Computed values

triclinic C10H12FeN6O2PdS4 (P-1) was studied in r²SCAN+rVV10, where its hole density-of-states effective mass equals 2.5 m_e, its valence band effective density of states N_v at 300 K equals 1e+20 cm^-3 and its spacing between the uppermost valence band and the next one of like spin equals 1.30 eV.